DFT results

dication [Cu(C2H3N3)2(H2O)3]²⁺ in water, square pyramidal, doublet, ligand bound by 2 ring N, protonated at ring N ×2; ligand, in any protonation state: 1,2,4-triazole / B3LYP-D4/C-PCM with 12 explicit outer waters / Cu–N(ligand ring) bond length (mean) 1.987 Å / average copper–water bond length 2.126 Å / number of hydrogen bonds donated to outer-sphere water molecules 7 / H-bond count with outer waters (solute as acceptor) 3